Calculated properties

crystal  symmetry  case  theory  result
PrSeF  #129  -  GGA-PBEsol  lowest q = 0 optical phonon frequency ν_opt (minus sign if imaginary) 79.13 cm^-1
Y5Ge2O12  C2/m  -  MACE-MPA-0 (machine-learned potential)  lowest q = 0 optical phonon frequency ν_opt (minus sign if imaginary) 104.8 cm^-1
TiS2  P63mc  -  DFT-LDA  lowest q = 0 optical phonon frequency ν_opt (minus sign if imaginary) 28.86 cm^-1
RuO4  C2/c  -  BEEF-vdW  lowest q = 0 optical phonon frequency ν_opt (minus sign if imaginary) 35.83 cm^-1
TiS  P63/mmc  +4.5% shear strain between [11-20] and [1-100]  vdW-DF2  lowest q = 0 optical phonon frequency ν_opt (minus sign if imaginary) 200.8 cm^-1
Zn2LaInSi  I4mm  -  GGA-PBEsol  lowest q = 0 optical phonon frequency ν_opt (minus sign if imaginary) 19.02 cm^-1
ordered In₀.₄Ga₀.₆As  #44  -  PET-OMat-S (machine-learned potential)  lowest q = 0 optical phonon frequency ν_opt (minus sign if imaginary) 45.25 cm^-1; direction-averaged lattice contribution to the thermal conductivity at 300 K 12.10 W/(m·K); lattice thermal conductivity (κxx + κyy + κzz)/3 at 300 K with one isotope per element 12.16 W/(m·K)
stannite-type Cu₂CdSnTe₄  -  +1.6% uniaxial strain along [001]  BEEF-vdW  lowest q = 0 optical phonon frequency ν_opt (minus sign if imaginary) 39.15 cm^-1